DFT results

Within r2SCAN+U, Fe5O8 [Cc] is found to have a bulk elastic modulus of 167 GPa.

Na2Zn12Al5 [R-3m] was studied in r2SCAN, where its average volume per atom equals 16 A^3/atom.

MgRuN2 [Pna21] was studied in HSE06, where its E_f equals 0.0 eV per atom.

Within DD-RSH-CAM with spin-orbit coupling, Hg2GeSe4 [I-42m] is found to have a calculated bandgap of 1.5 eV. In the lab, Hg2GeSe4 (low-temperature tetragonal, I-4) shows a band gap of 1.17 eV.

Within r2SCAN, Mg2Zr5O12 [P-1] is found to have an average volume per atom of 12 A^3/atom.

Within HSE06, NaSbO2 [Pca21] is found to have a calculated Eg^dir of 4.23 eV.

NdScTe2 [R-3m] was studied in r2SCAN, where its bandwidth of hyperbolic dispersion equals 0.00 eV, its C*ab equals 28, its perceptual lightness L* equals 48, its a* equals 28, its yellowness (b*) equals -3 and its minimum plasma frequency over polarization directions equals 4.66 eV.

KLi11B2P2(PO4)4 [Imm2] was studied in HSE06, where its calculated bandgap equals 1.2 eV.